formula & symmetry & case & functional & result \\
\hline
tetragonal ScSiGeTaO8 & I-4m2 & (001) biaxial strain, ε_∥ = +2.4%, ε_⊥ = 0 & PET-MAD-S 1.6 (machine-learned potential) & strain energy 16.80 meV atom⁻¹; ⟨σ_∥⟩ (tension positive) 9.739 GPa \\
cubic TiCoCuAl & F-43m & - & LDA & density of states N(E) averaged over approximately E_F ± 0.2 eV 0.862 states/eV per atom; average v_F 2.523 10⁵ m/s \\
orthorhombic Sc3Ga2Al3P8 & Cmm2 & (001)-plane biaxial strain: -1.6% & PBEsol & effective mass of electrons 0.34 m_0 \\
monoclinic Pb2Zn2SSe3 & Cm & - & MACE-MPA-0 (machine-learned potential) & enthalpy of formation -0.48 eV/atom \\